DFT results

At the DD-RSH-CAM level, Si on O's site in wurtzite BeO (space group P63mc) (remark: this charge state isn't settled) shows a r_min(Si–O), charge state q = +6 of 1.59 Å, a magnitude of the Si displacement from its lattice site for defect charge +6 of 2.56 Å, a r_min(Si–O), charge state q = +4 of 1.68 Å, a magnitude of the Si displacement from its lattice site for defect charge +4 of 1.25 Å, a r_min(Si–Be), charge state q = +1 of 2.09 Å and a magnitude of the Si displacement from its lattice site for defect charge +1 of 0.11 Å.

According to DD-RSH-CAM, cobalt substituting for tungsten (CoW) in 2H-Se2W (remark: less sure for a partly filled d or f shell; this method missed its lab check) has a charge-state transition level (0/-) referenced to the VBM of 0.54 eV, a charge-state transition level (0/-) under the CBM of 0.97 eV, a charge-state transition level (-/2-) referenced to the VBM of 0.99 eV and a charge-state transition level (-/2-) under the CBM of 0.52 eV.

At the CCSD(T)//PBE0-D3(BJ) level, the gas-phase reaction Li(OtBu) → Li(OH) + Me2C=CH2 (remark: not checked against measurements) shows a one-step enthalpy of the transition state relative to the reactants at 298 K of 245.6 kJ mol⁻¹.

According to detailed balance with unit sticking on optB88-vdW//rev-vdW-DF2, BH3(ads) on Ru(0001) (remark: the same calculation in rev-vdW-DF2 missed its lab check on binding energies) has a log10 of the desorption rate constant in s⁻¹ at 200 °C of -12.5, a log10 of the desorption rate constant in s⁻¹ at 300 °C of -7.4 and a log10 of the desorption rate constant in s⁻¹ at 400 °C of -3.8.